Simulation summary

compound & space group & case & functional & volume [A^3/atom] \\
\hline
TaCo$_2$Al$_5$ & I4/mmm & at 6 GPa & PET-OMAD-S (machine-learned potential) & 12.9 \\